Simulation summary

Compound & Symmetry & Case & Functional & Remark & Result \\
\hline
trigonal Ti$_3$ZrIn$_2$C$_2$ & P$\bar{3}$m1, no. 164 & - & optB88-vdW & - & density of electronic states g(E) within roughly 0.4 eV on either side of the Fermi level 0.395 states/eV per atom \\
tetragonal Ca$_3$Al$_2$O$_6$ & I4/mmm, no. 139 & - & mBEEF & - & calculated lowest direct band-gap energy E$_{dir}$ 3.602 eV \\
Y2Au2ZnHg2 & P-1 & - & r2SCAN & doubtful: a label or description may not fit the structure that was computed & density of electronic states g(E) within roughly 0.4 eV on either side of the Fermi level 0.512 states/eV per atom; relative energy vs. Cm ordering -5.549 meV/atom \\
rhombohedral NaLaTi$_2$O$_6$ & R3, no. 146 & - & PBEsol & without LO-TO splitting & ω$_{max}$(Γ) 816 1/cm \\
AlGa2N3 & Cmc21 & -3% uniaxial strain along [001] & PET-OMAD-S (machine-learned potential) & - & volume 10.9 Å3/atom \\
CoPt3 & Pmmn & - & EAM (force field) & - & bulk modulus B 249 GPa \\
tetragonal CdSnZn$_2$Te$_4$ & I$\bar{4}$, no. 82 & +0.75% equibiaxial strain in (001) & GLLB-SC & - & calculated lowest direct band-gap energy E$_{dir}$ 1.643 eV \\
tetragonal Sr$_4$PBiS & I4mm, no. 107 & 1 GPa & HSE06 & - & volume 34.3 Å3/atom \\
trigonal Hg$_2$ZnS$_3$ & P$\bar{3}$m1, no. 164 & - & PBEsol & - & volume 18.8 Å3/atom \\
tetragonal CaRhPdGe$_2$ & I$\bar{4}$m2, no. 119 & - & PET-OMat-S (machine-learned potential) & - & polycrystalline shear modulus in the Voigt-Reuss-Hill approximation 32.18 GPa; E$_{Hill}$ 86.12 GPa; elastic stiffness constant C$_{11}$ 124.5 GPa; elastic stiffness constant C$_{12}$ 53.27 GPa; elastic stiffness constant C$_{13}$ 78.34 GPa; elastic stiffness constant C$_{33}$ 141.4 GPa \\
trigonal Ta$_3$Si$_5$C$_8$ & P3m1, no. 156 & - & r2SCAN & - & ρ 6.833 g/cm³; mean nearest-neighbour distance 1.939 angstrom; lattice constant a 3.183 angstrom; c-axis lattice parameter 21.58 angstrom; ⟨d$_{NN}$⟩ (Ta site, 4-fold coordination) 2.074 angstrom \\
hexagonal NbFe$_6$Ge$_4$Si$_2$ & P6/mmm, no. 191 & - & PET-OMat-S (machine-learned potential) & - & lowest zone-center optical phonon frequency (negative if imaginary) 112.5 1/cm \\